When InGaZnO$_4$:La (R3m) at a doping concentration of 7.7×10²⁰ cm⁻³ (6.25% of Zn replaced) (layered Ga/Zn ordering, periodically repeated neutral impurities, r2SCAN lattice of the pure host crystal, spin-orbit coupling not included) is calculated with TASK on r2SCAN geometries (remark: not checked against measurements), the cell volume times rms matrix element of the dopant potential between conduction states separated by 0.60 Å⁻¹ and lying 1.09 eV from the band edge is 16 eV Å³.
When wurtzite-phase CdS (P6_3mc) with an Al concentration of 2.8×10²⁰ cm⁻³ (1.39% of the Cd sites) (neutral dopant repeated periodically, cell clamped at the dopant-free r2SCAN+rVV10 lattice, SO coupling ignored) is calculated with LAK on r2SCAN geometries (remark: not checked against measurements), the cell volume times rms matrix element of the dopant potential between conduction states separated by 0.31 Å⁻¹ and lying 0.46 eV from the band edge is 120 eV Å³.
When hexagonal SiC (4H, P6₃mc) with 1.3×10²¹ O atoms/cm³ occupying 2.78% of the Si positions (neutral dopants in a periodic supercell, hexagonal site with 4 C neighbours, lattice fixed at the undoped host's r2SCAN values, site symmetry m, without spin-orbit coupling) is calculated with HSE06 on r2SCAN geometries (remark: not checked against measurements; another form is close in energy, and other methods may prefer it), the cell volume times rms matrix element of the dopant potential between conduction states separated by 0.79 Å⁻¹ and lying 0.40 eV from the band edge is 54 eV Å³.
We ran LAK on r2SCAN geometries on P-substituted AlN (P63mc, N-site dopant fraction 2.78%, dopant concentration 1.3×10²¹ cm⁻³) (neutral dopants in a periodic supercell, undoped r2SCAN lattice parameters, without SOC) (remark: not checked against measurements) and found that its cell volume times rms matrix element of the dopant potential between conduction states separated by 0.63 Å⁻¹ and lying 0.80 eV from the band edge is 70 eV Å³.
We ran TASK on r2SCAN geometries on InN (P63mc) with O on 1.39% of the N sites (4.5×10²⁰ cm⁻³) (periodic array of neutral dopants, at the undoped r2SCAN lattice, no spin-orbit coupling) (remark: not checked against measurements) and found that its cell volume times rms matrix element of the dopant potential between conduction states separated by 0.37 Å⁻¹ and lying 0.90 eV from the band edge is 56 eV Å³.
When SnO2 (P42/mnm) with Se on 1.04% of the O sites (5.7×10²⁰ cm⁻³) (periodic array of neutral dopants, at the undoped r2SCAN lattice, site symmetry m, no spin-orbit coupling) is calculated with r2SCAN meta-GGA (remark: not checked against measurements; another form is close in energy, and other methods may prefer it), the cell volume times rms matrix element of the dopant potential between conduction states separated by 0.57 Å⁻¹ and lying 1.07 eV from the band edge is 38 eV Å³.
When fluorine-doped rutile GeO$_2$ (P42/mnm), 2.08% O-site substitution, 1.5×10²¹ cm⁻³ (neutral dopants in a periodic supercell, undoped r2SCAN lattice parameters, without SOC) is calculated with r2SCAN meta-GGA (remark: not checked against measurements), the cell volume times rms matrix element of the dopant potential between conduction states separated by 0.73 Å⁻¹ and lying 1.54 eV from the band edge is 25 eV Å³.
We ran r2SCAN meta-GGA on MgZnO$_2$ (Pmc2₁) with F replacing 1.56% of the O atoms, a dopant density of 6.6×10²⁰ cm⁻³ (ordered alloy, periodic array of neutral dopants, site beside 2 Mg and 2 Zn, at the undoped r2SCAN lattice, site symmetry m, no spin-orbit coupling) (remark: not checked against measurements; another form is close in energy, and other methods may prefer it) and found that its cell volume times rms matrix element of the dopant potential between conduction states separated by 0.56 Å⁻¹ and lying 0.78 eV from the band edge is 96 eV Å³.